DFT (r2SCAN) predicts that γ′-V2O5 in Pnma (element: Li) has a Li insertion capacity of 72 mAh/g.